At the r2SCAN level, a neutral O interstitial in cubic Sr3Ta4O12 (Im-3, no. 204) (38-atom cell, from the pure elements) shows a defect formation energy of -2.30 eV.
At the r2SCAN level, a neutral Se vacancy (site 1 of 4) in Cd3HgSe4 (Pm) (32-atom cell, from the pure elements) shows a defect formation energy of 2.10 eV.
At the r2SCAN level, neutral Nb on the Ta site (next to 8 W) in trigonal Ta3NbW8 (P3m1, no. 156) (36-atom cell, from the pure elements) shows a defect formation energy of 0.10 eV.
According to LDA, neutral Sb on the In site (site 2 of 3) in triclinic In3AlAs2Sb2 (P1, no. 1) (32-atom cell, from the pure elements) (remark: doubtful: it includes the strain energy of another functional's geometry) has a defect formation energy of 1.36 eV.
At the PBEsol level, a neutral Zr vacancy (13-fold site) in Zr6IrSb2 (P31m) (27-atom cell, from the pure elements) shows a defect formation energy of 2.92 eV.
At the HSE06 level, a neutral Mo interstitial in triclinic W2Mo2STe7 (P1, no. 1) (24-atom cell, from the pure elements) (remark: doubtful: it includes the strain energy of another functional's geometry) shows a defect formation energy of 2.99 eV.
According to vdW-DF-C09, a neutral F vacancy (site 2 of 5) in Ag3PtF7 (Cm) (33-atom cell, from the pure elements) (remark: doubtful: it includes the strain energy of another functional's geometry) has a defect formation energy of 3.40 eV.
According to r2SCAN+SOC, a neutral C vacancy (site 2 of 4) in rhombohedral Hf2Zr5C7 (R-3m, no. 166) (42-atom cell, from the pure elements) (remark: doubtful: it includes the strain energy of another functional's geometry) has a defect formation energy of 1.15 eV.
At the r2SCAN level, a neutral vanadium vacancy in tetragonal MgVRu2 (P4/mmm, no. 123) (32-atom cell, from the pure elements) shows a defect formation energy of 4.54 eV.
According to PBEsol+D3(BJ), neutral Sb on the Bi site in orthorhombic Cs4Cu2SbBi (Amm2, no. 38) (32-atom cell, from the pure elements) (remark: doubtful: it includes the strain energy of another functional's geometry) has a defect formation energy of -0.23 eV.
At the SOGGA11 level, neutral Ti on the Ir site in tetragonal TiIr2In (P4/mmm, no. 123) (32-atom cell, from the pure elements) (remark: doubtful: it includes the strain energy of another functional's geometry) shows a defect formation energy of 1.01 eV.
At the WC level, a neutral Li interstitial in SrBiO3 (R3) (30-atom cell, from the pure elements) (remark: doubtful: it includes the strain energy of another functional's geometry) shows a defect formation energy of -1.46 eV.
According to r2SCAN, a neutral Si vacancy in orthorhombic YSc2RhAl3Si2 (Amm2, no. 38) (36-atom cell, from the pure elements) has a defect formation energy of 2.61 eV.
At the MACE-MPA-0 (machine-learned potential) level, a neutral Zn vacancy in TiRuZn (I4mm) (27-atom cell, from the pure elements) shows a defect formation energy of 1.97 eV.
According to r2SCAN, neutral Rh on the In site in orthorhombic RhPt5In2 (Pbam, no. 55) (32-atom cell, from the pure elements) has a defect formation energy of 1.79 eV.
According to PET-MAD-S 1.6 (machine-learned potential), a neutral Tl vacancy in rhombohedral Tl3TaS3Se (R3m, no. 160) (32-atom cell, from the pure elements) has a defect formation energy of 1.40 eV.
At the r2SCAN+rVV10 level, a neutral Ge interstitial in La2Ni3GaGe4 (P-4m2) (30-atom cell, from the pure elements) shows a defect formation energy of 2.60 eV.
According to PBEsol, a neutral H interstitial in Sc2PBi (R-3m) (28-atom cell, from the pure elements) has a defect formation energy of 0.39 eV.
At the r2SCAN+SOC level, a neutral Ag vacancy (site 2 of 4) in orthorhombic Ag5In2Sn (Pmmm, no. 47) (32-atom cell, from the pure elements) (remark: doubtful: it includes the strain energy of another functional's geometry) shows a defect formation energy of 0.03 eV.
According to rVV10, a neutral F vacancy (2-fold site) in trigonal VInSbF6 (P3, no. 143) (27-atom cell, from the pure elements) has a defect formation energy of 3.83 eV.
At the HSE06 level, a neutral O vacancy (next to 2 Al and 1 Fe) in tetragonal FeAlO4 (I41md, no. 109) (36-atom cell, from the pure elements) (remark: not the ground state; doubtful: it includes the strain energy of another functional's geometry) shows a defect formation energy of 0.03 eV.
According to HSE06, a neutral B vacancy in triclinic K2B2Se7 (P-1, no. 2) (44-atom cell, from the pure elements) has a defect formation energy of 2.27 eV.
At the HSE06+D3(BJ) level, neutral In on the Ga site (site 2 of 3) in trigonal In3Ga3Se5Te (P3m1, no. 156) (48-atom cell, from the pure elements) (remark: doubtful: it includes the strain energy of another functional's geometry) shows a defect formation energy of 0.01 eV.
At the LDA level, a neutral Ni vacancy in orthorhombic CrNiGe (Cmcm, no. 63) (24-atom cell, from the pure elements) (remark: doubtful: it includes the strain energy of another functional's geometry) shows a defect formation energy of 0.98 eV.
According to PBEsol, a neutral C vacancy in hexagonal Zr5AlC2 (P-6m2, no. 187) (32-atom cell, from the pure elements) has a defect formation energy of 2.76 eV.
According to LDA, a neutral N vacancy (site 3 of 4) in monoclinic ScIn6GaN8 (C2/m, no. 12) (32-atom cell, from the pure elements) (remark: doubtful: it includes the strain energy of another functional's geometry) has a defect formation energy of 2.25 eV.
At the PBEsol level, a neutral Zn vacancy (site 4 of 4) in Zn2SSe (Pmc21) (32-atom cell, from the pure elements) shows a defect formation energy of 3.55 eV.
At the PBEsol level, a neutral Bi vacancy in hexagonal BaAgBi (P-6m2, no. 187) (24-atom cell, from the pure elements) shows a defect formation energy of 2.65 eV.
At the LDA level, a neutral Si vacancy (site 7 of 11) in monoclinic Sn2GeSi11 (Cm, no. 8) (42-atom cell, from the pure elements) (remark: doubtful: it includes the strain energy of another functional's geometry) shows a defect formation energy of 3.04 eV.
At the MS-PBEl level, a neutral Pt vacancy (11-fold site) in monoclinic Pt5NiGeSi2 (Cm, no. 8) (27-atom cell, from the pure elements) (remark: doubtful: it includes the strain energy of another functional's geometry) shows a defect formation energy of 0.70 eV.
At the r2SCAN+D3(BJ) level, a neutral Sb vacancy (next to 1 Ga and 3 In) in monoclinic In5GaSb6 (P2, no. 3) (24-atom cell, from the pure elements) (remark: doubtful: it includes the strain energy of another functional's geometry) shows a defect formation energy of 2.65 eV.
At the LDA level, neutral H in an interstitial position in tetragonal Ti2Al (I4/mmm, no. 139) (27-atom cell, Ti-rich) (remark: doubtful: it includes the strain energy of another functional's geometry) shows a defect formation energy of -1.05 eV.